First-principles data

amorphous multicomponent oxide with In, Ga and Zn cations in a mole ratio of 5:1:6, In atom (bonded to 5 O; to 4 O without the defect; 3.18 Å from the defect) at an O vacancy (charge +2; the missing O was bonded to 1 In and 3 Zn; nearest metals Zn at 1.8 Å, Zn at 2.4 Å, Zn at 2.5 Å, Zn at 2.9 Å and In at 3.2 Å) | LAK on r2SCAN geometries (remark: such values missed their lab check, which had only other elements; a learned potential made the glass) | ¹¹⁵In quadrupole coupling C_Q (eQV_zz/h) -178 MHz
Sn_Mo in free-standing monolayer 2H-MoS2 | hybrid DFT (HSE06) (remark: not checked against measurements) | formation energy when neutral (from α-Sn and bcc Mo) 5.69 eV
the gas-phase dissociative electron attachment e⁻ + 1-C6H12 → CH3CH2CHCH2CHCH2⁻ + H, parent molecule: 1-hexene | r2SCAN-D4//ωB97X-D3(BJ) (remark: not checked against measurements) | thermochemical onset at 0 K 3.92 eV
amorphous phase of InGaZnO4 (270 K/ps quench), In atom (bonded to 5 O; 3.44 Å from the defect) at interstitial H (charge +1; as a hydroxyl; nearest metals Ga at 2.5 Å, Zn at 2.5 Å, Ga at 2.7 Å, Ga at 3.4 Å and In at 3.4 Å) | DFT (r2SCAN) (remark: such values missed their lab check, which had only other elements; a learned potential made the glass) | ¹¹⁵In quadrupole coupling C_Q (eQV_zz/h) 185 MHz | quadrupolar asymmetry 0.52
aqueous [Fe(CHO2)(H2O)5]²⁺, octahedral, sextet, ligand bound by 1 carboxyl O; ligand, in any protonation state: formate | ωB97M-V/SMD//B3LYP-D4 with 12 explicit outer waters | total IAO charge of the explicit outer hydration shell 0.79 e
amorphous In-Ga-Zn oxide (In:Ga:Zn = 1:1:2), Zn atom (bonded to 4 O; 2.64 Å from the defect) at interstitial H (charge -1; as a hydroxyl; nearest metals Zn at 2.5 Å, In at 2.6 Å, Zn at 2.6 Å, Zn at 2.9 Å and Zn at 3.0 Å) | LAK on r2SCAN geometries (remark: such values missed their lab check; a learned potential made the glass; it may ionize in a larger cell; metals trap two of the electrons, and in HSE06 such forms are almost never as stable as charge +1; includes a lasting rearrangement of the glass) | C_Q (e²qQ/h) of ⁶⁷Zn 28.8 MHz
substitutional Mo at a site 3.6 Å below the Cu(100) surface | BEEF-vdW on rescaled rev-vdW-DF2 geometries (remark: the same calculation in rev-vdW-DF2 missed its lab check on pure metals) | formation energy of substitutional Mo on the Cu site (referenced to the elemental solids) 1.83 eV | ΔE_seg (this site minus the equivalent site at 5.4 Å depth) 0.09 eV
the product complex of the gas-phase ligand exchange SiHCl3 + Al(C2H5)3 → SiCl3CH2CH3 + AlH(C2H5)2, singlet | ωB97M-V//ωB97X-D3(BJ) (remark: not checked against measurements) | enthalpy relative to the separated reactants at 298 K -60.3 kJ mol⁻¹
surface reaction CH3C(CH)NC* + O* ⟶ CH3C(C)NC* + OH* on the Ni(111) slab | r2SCAN+rVV10//rev-vdW-DF2 (remark: the same calculation in rev-vdW-DF2 missed its lab check) | ETS − EIS, with the reactants adsorbed separately as the initial state 1.20 eV
cubic yttrium oxide, native O interstitial neighboring a native O interstitial, charge -2, atom: O with 4 Y at 2.16 to 2.23 Å and 6 O at 2.61 to 2.70 Å, part of the defect | DFT (r2SCAN) | ground-state Bader charge of O -1.40 e | Bader charge difference Δq of O (defective minus pristine crystal) 0.07 e
PtSe2(1L)/Ga2Se3(1L) stack (polar Ga2Se3, α-In2Se3 prototype), 1×1 PtSe2 on the tetrahedral side of a 1×1 polar layer strained to match, P toward PtSe2 | rev-vdW-DF2 (remark: not checked against measurements) | conduction band minimum of PtSe2 relative to the vacuum level below the polar layer -5.414 eV
Mo(321) slab with a CH3C adsorbate layer, periodic surface cell of 1.11 square nanometres | rev-vdW-DF2 | mean reaction energy per adsorbate for forming the adlayer from CH4(g) and H2(g), at 0.9 nm⁻² 0.87 eV | mean reaction energy per adsorbate for forming the adlayer from CH4(g) and H2(g), at 2.7 nm⁻² 0.82 eV | mean reaction energy per adsorbate for forming the adlayer from CH4(g) and H2(g), at 4.5 nm⁻² 0.83 eV | mean reaction energy per adsorbate for forming the adlayer from CH4(g) and H2(g), at 5.4 nm⁻² 0.83 eV | mean reaction energy per adsorbate for forming the adlayer from CH4(g) and H2(g), at 7.2 nm⁻² 0.96 eV | mean reaction energy per adsorbate for forming the adlayer from CH4(g) and H2(g), at 9.0 nm⁻² 1.18 eV
amorphous SiO2 on amorphous InGaZnO4, Si atom (bonded to 4 O at 1.58 to 1.76 Å; 3.0 Å from the defect's centre; 5.4 Å into the amorphous SiO2 from the interface) at an O vacancy (charge +2; 3.0 Å into the amorphous SiO2 from the interface) in a stack | PBEsol ΔSCF on HSE06 geometries (remark: atoms' shifts narrowly missed their lab check; one small model of the interface; includes a wider rearrangement of the stack; atoms move off their sites; the frozen core made Si's shifts 12% too large in test molecules; not converged with the cell's size) | core-level shift (CLS) of Si 2p from its mean binding energy inside the pristine (defect-free) amorphous SiO2 1.77 eV | initial-state part of ΔEB(Si 2p) w.r.t. the mean EB of interior sites in amorphous SiO2 with the defect absent 1.90 eV
amorphous In-Ga-O with In:Ga = 2:1, O atom (bonded to 1 In and 2 Ga; to 2 In and 2 Ga without the defect; 3.77 Å from the defect) at interstitial H (charge +1; as a hydroxyl; nearest metals In at 2.4 Å, In at 2.6 Å, In at 2.7 Å, In at 2.7 Å and Ga at 2.9 Å) | LAK on r2SCAN geometries (remark: such values missed their lab check; a learned potential made the glass) | ¹⁷O quadrupolar coupling constant C_Q 4.23 MHz
amorphous multicomponent oxide with In, Ga and Zn cations in a mole ratio of 10:1:1, O atom (bonded to 4 In; 2.96 Å from the defect) at an O vacancy holding two H (charge 0; as two H on metals; the missing O was bonded to 4 In; nearest metals In at 2.1 Å, In at 2.2 Å, In at 2.3 Å, In at 2.3 Å and In at 3.4 Å) | DFT (r2SCAN) (remark: such values missed their lab check; a learned potential made the glass) | ¹⁷O quadrupolar coupling constant C_Q 1.12 MHz | quadrupolar asymmetry 0.15
ZnSe (zinc selenide) [F-43m, No. 216], Be substituting for Zn at an intrinsic stacking fault (ISF) on (111), net charge 0 e | DFT (r2SCAN) (remark: not checked against measurements) | segregation energy at the site closest to the fault plane (negative = bound) 0.016 eV | E_seg at the most stable site near the fault, negative for binding 0.000 eV | Δγ per 1% of sites (dilute random solution estimate) 0.1 mJ/m²